Formula; Case; Theory; Remark; Result
amorphous SiO2 with 4.1 OH per nm²; "reaction C3H9Si* + H2 → C3H10Si + H* at a full inhibitor layer of hexamethyldisilazane (bound by SiMe3(NHSiMe3) + H* → SiC3H9* + SiC3H11N; 2.8 per nm²), 1.45 nm² cell, gas at 10 Pa"; transition-state theory on r2SCAN+rVV10; "this method missed its lab check on layers' densities and losses; one patch of a glass that a learned potential made; the slab has a lower form"; "Arrhenius activation energy Ea with the adsorbed state as initial state, T = 250 °C 2.45 eV; base-10 logarithm of the Arrhenius A factor for reaction from the adsorbed precursor state in s⁻¹ at 250 °C 9.2; log10 of the rate constant from the adsorbed state in s⁻¹ at 250 °C -14.4; lg(k_rev/s⁻¹), T = 250 °C -2.9; log10 γ (γ = reaction probability per collision) at 250 °C -26.3"
a-Si3N4 with 4.3 NH2/nm² and 4.3 NH/nm²; "reaction [C5H9O2]* + MoO2Cl2 → Cl* + [C5H9O2]MoO2Cl at a full inhibitor layer of pivalic acid (bound by tBuCOOH + NH2* → C5H9O2* + NH3; 3.4 per nm²), 1.16 nm² cell, gas at 10 Pa"; transition-state theory on r2SCAN+rVV10; "not checked against measurements; a higher saddle may lie on the way; an unconfirmed saddle; its edge-sharing tetrahedra may be unusually reactive; one patch of a glass that a learned potential made; the slab has a lower form; with estimated vibrations"; "Arrhenius activation energy Ea with the adsorbed state as initial state, T = 400 °C 2.30 eV; base-10 logarithm of the Arrhenius A factor for reaction from the adsorbed precursor state in s⁻¹ at 400 °C 12.4; log10 of the rate constant from the adsorbed state in s⁻¹ at 400 °C -4.9; log10 γ (γ = reaction probability per collision) at 400 °C -19.8"